Computed values

| Compound | System | Theory | Remark | Result |
|---|---|---|---|---|
| hydrogen-passivated silicon (110) surface outside the reaction site | reaction C2H4(g) → C2H4* (addition to dangling bonds; one C atom bonds to each site) at two top atoms that face each other across a trough (bare Ge and bare Ge), 1.25 nm² surface cell | transition-state theory on RPBE//r2SCAN+rVV10 | r2SCAN+rVV10 missed its lab check on barriers | base-10 logarithm of the per-site rate (s⁻¹, per free site) of barrier crossing from the gas at 1 Torr and 400 °C -0.4; base-10 logarithm of the per-site rate (s⁻¹, per free site) of barrier crossing from the gas at 1 Torr and 600 °C 0.2; base-10 logarithm of the per-site rate (s⁻¹, per free site) of barrier crossing from the gas at 1 Torr and 800 °C 0.6; base-10 logarithm of the per-site rate (s⁻¹, per free site) of barrier crossing from the gas at 1 Torr and 1000 °C 0.9 |
| clean GaAs(110) under +3.0% biaxial strain | reaction AsH3(g) → AsH2* + H* (dissociative adsorption; AsH2 goes to the Ga atom and H to the As atom) at two bonded surface atoms (bare Ga and bare As), 1.44 nm² surface cell | transition-state theory on RPBE//r2SCAN+rVV10 | r2SCAN+rVV10 missed its lab check on barriers | base-10 logarithm of the per-site rate (s⁻¹, per free site) of barrier crossing from the gas at 1 Torr and 400 °C -5.3; base-10 logarithm of the per-site rate (s⁻¹, per free site) of barrier crossing from the gas at 1 Torr and 550 °C -3.9; base-10 logarithm of the per-site rate (s⁻¹, per free site) of barrier crossing from the gas at 1 Torr and 700 °C -2.8 |